First-principles data

We ran HISS on AsBi₂Zr₆ (P31m) and found that its DOS within ~0.4 eV of EF is 0.551 states/eV per atom. We ran r²SCAN+rVV10 on N substituting for P (site 2 of 2) in GaAl5P3Sb3 (Pmm2) (1 in 6) (remark: doubtful: it includes the strain energy of another functional's geometry) and found that its energy of substitution is 0.2 eV. When Cl on the S site (Cl_S) (site 2 of 2) in AsGaS₂Y₄ (P2/m) (1/8 substitution) is calculated with DFT (LDA), the DOS within ~0.4 eV of EF is 0.336 states/eV per atom. We ran PBEsol+D3(BJ) on a sheet of epsilon-InSe (P6̄m2) (1-layer) and found that its hole conductivity effective mass (directional harmonic mean) is 3.881 m_0.